DFT results

4-layer stack of H-MoTe2 in AbA CaC AcA CaC stacking, atomic planes listed from the bottom, A/B/C for anions and a/b/c for cations by HSE06-D3(BJ) on r2SCAN+rVV10 geometries (remark: not checked against measurements) => change in electrostatic potential from the bottom vacuum to the top vacuum 51.6 mV, 2D polarization P_z (+z upward, normal to the layers) 0.457 pC/m
OH-terminated SiO2(101) (α-cristobalite, single silanols, 4.9 OH nm⁻²), etch step (*O)3SiCl + HF(g) + H2O(g) → (*O)2SiClF + *OH + H2O(g) (HF breaking the Si-O back bond, with H2O as the proton's relay), cell area 1.63 nm² by r2SCAN+rVV10 => computed thin-slab energy gap before the reaction step, taking surface states into account 6.64 eV, computed thin-slab bandgap (transition state, surface states included) 5.17 eV, computed E_g (thin slab with surface states, after the step, any gaseous product desorbed) 6.63 eV
Si0.5Ge0.5(100)-2×1 with one Cl saturating the dangling bond of each dimer atom, etch step (*Ge)(*Si)(*SiCl)GeCl + HCl(g) → (*Si)(*SiCl)GeCl2 + *GeH (HCl breaking the Ge-Ge back bond), at the Ge that starts bonded to Cl at 2.16, Si at 2.40, Si at 2.47 and Ge at 2.44 Å, whose 2.44 Å bond breaks, 1.22 nm² cell by RPBE//r2SCAN+rVV10 (remark: not checked against measurements; one random arrangement of the alloy) => initial-state adsorption energy E_ad (negative for binding) 0.07 eV, ΔE (separated reactants → product) 1.34 eV
amorphous phase of HfO2, reaction Hf-O + H2 → Hf-H + H-O of one molecule with one Hf-O bond, attack on the Hf of an HfO7 unit at one 1.92 Å bond chosen for a low saddle point, leaving O shared by 2 Hf with a bridging angle of 113° by transition-state theory on r2SCAN+rVV10 (remark: not checked against measurements; a learned potential made the glass; other bonds change too; may be several orders of magnitude too high; the search is unsure in glasses with a metal; the attacked bond doesn't fully break; a higher saddle may lie on the way; no tunnelling or back reaction) => log₁₀ of the elementary-step rate constant in s⁻¹ once the molecule has reached the bond, at 25 °C 2.1, log₁₀ of the pseudo-first-order rate constant per bond in s⁻¹, in equilibrium with gas at 1 bar and 25 °C -4.6
scission of surface-bound CHNH into surface-bound CH and NH on Ru(10-11) by optB88-vdW//rev-vdW-DF2 (remark: the same calculation in rev-vdW-DF2 missed its lab check) => transition-state energy relative to the adsorbed reactant 1.10 eV
gas-phase dissociative ionization e⁻ + Si(nPr) → Si + nPr⁺ (rearranged) + 2 e⁻ by B2GP-PLYP-D3(BJ)//ωB97X-D3(BJ) (remark: not checked against measurements) => thermochemical threshold E_th(0 K) 9.96 eV
wurtzite-structure GaN with 8.33% of its cation sites occupied by Sc, zero stress, single Ga44Sc4N48 SQS, monodomain state by HSE06 (remark: the same calculation in r2SCAN+rVV10 missed its lab check) => piezoelectric strain constant d33 3.8 pm/V, piezoelectric strain constant d31 -1.8 pm/V, piezoelectric strain constant d15 -3.0 pm/V, d33,f of a substrate-clamped film along the c axis 2.73 pm/V
aqueous cleavage of the Si-Si bond of Si(OSiH3)(SiH3)(OH)-SiH3 (a cluster model of silicon with oxygen) by HF2⁻, plus 3 explicit H2O, etchant conc. 1 M, proceeding associatively by ωB97M-V/SMD//B3LYP-D4 (remark: this method missed its lab check) => ΔE_elec of the product complex vs. separated reactants -186.3 kJ/mol
β-PbLi in Pm-3m by PBEsol (remark: the lattice has imaginary phonons at 295 K in one or more functionals) => lattice parameter a 3.512 angstrom; vs experiment: a = 3.529 Å (β, CsCl type, high-temperature form)
bare NiAl(110), MoO2Cl2 adsorbed, 0.92 nm² cell by rev-vdW-DF2//r2SCAN+rVV10 (remark: not checked against measurements; a structure isn't fully relaxed) => energy of molecular adsorption, with negative values meaning bound -2.38 eV
Ta(HF)NF adsorbed on (10-11)-oriented ε-TaN terminated by nitrogen atoms by r2SCAN+rVV10//rev-vdW-DF2 (remark: the same calculation in rev-vdW-DF2 missed its lab check) => formation energy relative to Ta(s), HF(g), NH3(g) and H2(g) -3.95 eV
titanium in P63/mmc, shear plane (10-10), shear direction [-12-10], remaining stresses zero by RPBE (remark: in r2SCAN the structure is unstable, or nearly so, even before it's strained; sensitive to the electronic smearing) => true stress in shear at 12.2% strain 3.05 GPa, true stress in shear at 14% strain 2.92 GPa
the aqueous reaction Br2 + SiH2(SiH3)2 → HBr + SiHBr(SiH3)2, undissociated molecules at 1 mol/L in pure water, no explicit solvent by PBE0-D3(BJ)/SMD//B3LYP-D4 (remark: checked against only a few measurements) => Gibbs free energy change for the reaction at 25 °C -188.4 kJ/mol
polar orthorhombic (Pca21) HfO2 with Ce on 6.25% of the cation sites, with the dopants filling adjacent cation planes in turn, normal to the polar phase's c axis, stress-free, Hf30Ce2O64 cell, lowest unconstrained path found for polarization reversal in 32 formula units by LDA (remark: not checked against measurements) => ferroelectric switching barrier 62.4 meV per formula unit
4-cation-layer free-standing (001) slab of α-PbO2-structured TiO2 (Pbcn), indices in the a, b, c = 4.5, 5.5, 4.9 Å setting, adsorbate-free by one-shot HSE06 on r2SCAN+rVV10 orbitals and geometries (remark: not checked against measurements; these methods wrongly put other TiO2 phases below rutile) => E − E_bulk(rutile, P42/mnm) 428.6 meV per cation, E_rel of the parent bulk (ref. bulk rutile, P42/mnm) -8.7 meV per cation
wurtzite BeO in P63mc, vacancy of O, in its lowest form at each charge by r2SCAN (remark: not checked against measurements) => algebraically smallest eigenvalue of P_ij, the elastic dipole tensor, in the +1 charge state with E_F at the valence-band edge (positive if the crystal expands) 0.4 eV, intermediate principal value of the elastic dipole tensor (positive = expansive) for charge state +1, Fermi level at the VBM 0.4 eV, P_1 in the +1 charge state for E_F = E_v (elastic dipole principal values ordered P_1 ≥ P_2 ≥ P_3, positive for dilatation of the crystal) 6.4 eV
aqueous-phase [Ti(OH)4(H2O)2], distorted octahedral structure, 2S + 1 = 1 by B3LYP-D4/C-PCM with no outer waters => O–H bond length for the most positively charged H 0.970 angstrom, ZPE 260.5 kJ/mol, titanium coordination number (CN) 6
Mo(110) (clean surface), O atom (bonded to C and Al, and to 2 Mo of the surface) of intact adsorbed AlMe2(OiPr), adsorbed at an areal density of 0.89/nm² by r2SCAN on r2SCAN+rVV10 geometries (remark: at best metastable, as a reacted form is lower) => atoms-in-molecules (AIM) charge on O in the ground state -1.34 e, Q_Bader of O (final state, incl. core-hole charge) -0.83 e, adsorbate Bader electron gain in the core-hole state (overstates charge transfer) 0.55
bilayer of H-MoSTe (Te-Mo-S from the bottom) on WSe2 midway between AbA BcB and AbA CaC stacking, stacking listed bottom to top, anions in uppercase, layers strained to a common in-plane lattice constant by rev-vdW-DF2 in Quantum ESPRESSO on VASP's geometries (remark: not checked against measurements; sensitive to the choice of valence shells) => ΔE_tot w.r.t. AbA BcB stacking 10.06 meV per unit cell
4-atom Ru nanocluster on adsorbate-free beta-Si3N4(0001), not reacted with the substrate by rev-vdW-DF2 (remark: the same calculation in r2SCAN+rVV10 missed its lab check; the surface is metastable, as it has a lower form) => energy of the heaped or upright form less the flat-lying form 0.79 eV
bare TiN(100) slab, reaction [CH3S]* + MoCl5 → Cl* + [CH3S]MoCl4* at a full inhibitor layer of methanethiol (bound by MeSH → CH3S* + ½ H2; 6.2 per nm²), less one molecule per cell,, surface cell area 1.78 nm² by optB88-vdW//r2SCAN+rVV10 (remark: not checked against measurements; from a constrained structure, not a true saddle; the top may be a constrained point on the way into the layer) => transition-state energy relative to the separated reactants -1.13 eV
zinc blende Al0.83Sc0.17N doped with 16.7% In on the cation sites, zero external stress, random alloy modelled by one Al32Sc8In8N48 SQS by HSE06 on r2SCAN+rVV10 geometries (remark: not checked against measurements) => valence-band-edge shift from the wurtzite phase, referenced to the anions -0.11 eV, ΔE_c relative to wurtzite (anion-aligned) -0.16 eV
Cl-for-O substitution in amorphous In-Ga oxide with 2 In to every 1 Ga, in place of an O atom that was bonded to four In atoms at 2.08, 2.14, 2.15 and 2.40 Å by HSE06 (relaxed in HSE06) (remark: a learned potential made the glass; not checked against measurements; one site in one model; includes a lasting rearrangement of the glass) => transition level ε(+1/-1) measured down from the CBM -0.73 eV
L12 AuCu3, r2SCAN-relaxed structure by LAK => specific Sharvin conductance, (001) plane 0.806 ×10¹⁵ S/m², specific Sharvin conductance, (110) plane 0.860 ×10¹⁵ S/m², specific Sharvin conductance, (111) plane 0.856 ×10¹⁵ S/m²
gas-phase reaction ZrCp(NMe2)3 → ZrCpH(NMe2)2 + MeN=CH2 by r2SCAN-D4//PBE0-D3(BJ) (remark: not checked against measurements) => ΔrH(298 K) 183.7 kJ/mol
gas-phase electron-impact dissociative ionization MoHF4 + e⁻ → F⁺ + MoHF3 + 2e⁻ by CCSD(T)//ωB97X-D3(BJ) (remark: not checked against measurements) => thermochemical threshold E_th(0 K) 21.16 eV
monoclinic Hf0.5Zr0.5O2, space group P21/c, with Sc on 6.25% and W on 3.12% of cation sites, zero external stress, random alloy modelled by one Zr15Hf14Sc2WO64 SQS by LDA (remark: not checked against measurements) => tr(ε_∞)/3 5.23
gaseous GaOCl⁺, doublet, cation of: chlorooxogallium by ωB97X-D3(BJ) => Ga–O distance 1.754 angstrom, Ga–Cl distance 2.014 angstrom, ∠Cl–Ga–O 180 °
amorphous In-Ga-Zn oxide (In:Ga:Zn = 1:2:1), O atom (bonded to 1 In, 1 Ga and 2 Zn; 3.28 Å from the defect) at interstitial H (charge -1; as H on metal; nearest metals Ga at 1.6 Å, Zn at 2.1 Å, Ga at 2.7 Å, Ga at 3.1 Å and Ga at 3.2 Å) by r2SCAN (remark: such values missed their lab check; a learned potential made the glass; usually not the lowest form at this charge; includes a lasting rearrangement of the glass; the sign means little, as η is near 1) => ¹⁷O quadrupole coupling constant (C_Q) -3.62 MHz, quadrupolar asymmetry parameter η_Q 0.92
PF3 adsorbed on the Rh(211) surface by detailed balance with unit sticking on r2SCAN+rVV10//rev-vdW-DF2 (remark: the same calculation in rev-vdW-DF2 missed its lab check on binding energies; the slab's lower magnetic state isn't used) => log10(k_des/s⁻¹) at 200 °C -6.8, log10(k_des/s⁻¹) at 300 °C -2.8, log10(k_des/s⁻¹) at 400 °C 0.0
H-terminated Si(111) with one H per top-layer Si atom, etch step (*Si)GeI3 + I2(g) → *SiI + GeI4(g) (I2 breaking the last Ge-Si back bond), 1.15 nm² supercell by r2SCAN+rVV10 => new silicon–iodine bond length in the product 2.48 angstrom
[Ru(H2O)6]^3+ + NH2OH <=> [Ru(NH2OH)(H2O)5]^3+ + H2O (aqueous), ligand, in any protonation state: hydroxylamine by ωB97M-V/C-PCM//B3LYP-D4 with no outer waters (remark: the same calculation in ωB97M-V/SMD missed its lab check) => log₁₀ K_bind (25 °C) 11.7